crystal & symmetry & case & method & result \\
\hline
ordered NbPd$_2$In$_{0.5}$Ga$_{0.5}$ & Pmmm, no. 47 & - & r2SCAN+SOC & density of states N(E) averaged over approximately E$_F$ ± 0.4 eV 0.617 states/eV per atom \\
Pt$_4$Sr$_2$Si$_3$ & C2, no. 5 & neutral Pt on the Si site (5-fold site), 36-atom host supercell, chemical potentials taken from the elemental phases & r2SCAN & formation enthalpy 0.70 eV \\
NiAs-type MgTe & P6$_3$/mmc, no. 194 & Rh-on-Mg substitution, 1 of 18 replaced & PBEsol & ΔE$_{sub}$ 2.27 eV \\
Ti2TaBi & - & (110) film, about 12 Å thick, with Sb for the outermost Bi & SOGGA & workfunction 4.24 eV \\
Sr3YRhO6 & R-3c & Gd substituting for Y, 1 in 4 & PBEsol & lattice parameter a 9.700 Å; c-axis lattice parameter 11.27 Å; ⟨d$_{NN}$⟩ (dopant site, 6-fold coordination) 2.289 Å; change in cell volume per atom 0.258 % \\
AlWO$_4$ & P2$_1$/c, no. 14 & (010) slab, t$_{film}$ = 9.0 Å & PBEsol & γ$_{surf}$ 1.15 J/m² \\
Fr2GeP2 & Ibam & Nb substituting for Ge, 25% Nb & HSEsol & calculated largest energy gap near the Fermi level 0.857 eV; calculated energy of the lowest unoccupied state relative to the highest occupied state 0.857 eV; net spin magnetisation per cell 1 Bohr magnetons; maximum atom-resolved spin moment 0.563 Bohr magnetons \\
Pt$_7$Sc & Fm$\bar{3}$m, no. 225 & neutral Sc vacancy, 32-atom supercell & HISS & density of states N(E) averaged over approximately E$_F$ ± 0.4 eV 0.742 states/eV per atom \\